Simulation summary

Calculations on YHf2B6 [P6/mmm] with r2SCAN meta-GGA yield a chroma of 1, a perceptual lightness L* of 73, a b* value of 0.5, a lowest plasma energy ħω_p over all polarisations of 3.37 eV, a flat-surface solar absorptance of 50 % and a daylight transmittance at a film thickness of 10 nm of 29 %.

Calculations on HoMnGe [Pnma] with r2SCAN meta-GGA yield a chroma of 4, a perceptual lightness L* of 74.5, a CIELAB a* of -1, a b* value of 4, a lowest plasma energy ħω_p over all polarisations of 0.91 eV and an ωp,mid/ωp,max (principal values) of 0.70.